First-principles data

[r2SCAN+rVV10] NdBrF2 [R-3m]: volume per atom = 19.0 A^3/atom